First-principles data

According to r2SCAN, L21 InAu₂Tm has a magnetic moment of 0.40 μB per atom. At the PBEsol level, AgLi in R3̄m shows a density of states within about 0.2 eV of the Fermi level of 0.329 states/eV per atom and a mean Fermi velocity of 10.16 10⁵ m/s. At the PW91 level, ordered Sn₀.₂₅Si₀.₇₅ in R3m (on the lattice of GeSi3) shows a density of states at the Fermi level of 0.058 states/eV per atom. At the mBJ level, cubic perovskite NbKO₃ (remark: doubtful) shows a hole mass (harmonic mean over directions) of 1.764 m_e. At the r2SCAN level, SnSi₁₁ in C222 (+1.5% biaxial strain in the (001) plane) shows a density of states within about 0.4 eV of the Fermi level of 0.342 states/eV per atom and a mean in-plane stress, positive in tension of 2.881 GPa. According to PBE, Rb3NaMg4F12 in Im-3m (+2.25% biaxial strain in the (111) plane) has a lattice constant a of 8.263 Å, a density of 3.562 g/cm³, a mean distance to the nearest neighbour of 2.227 Å, a shortest distance from Na to its first shell of neighbours of 2.835 Å, a longest distance from Na to its first shell of neighbours of 2.929 Å and a strain normal to the (111) plane of -1.336 %. According to PBEsol, Ti₂CaBaO₆ in Pmm2 has a volume of 12.2 Å³ per atom. At the PBEsol level, VW₂N₃ in Immm (remark: not the ground state) shows a density of 13.25 g/cm³, a mean distance to the nearest neighbour of 2.075 Å, a lattice constant a of 2.860 Å, a lattice constant b of 4.206 Å, a lattice constant c of 9.601 Å and a mean distance from the W site to its 6 nearest neighbours of 2.176 Å.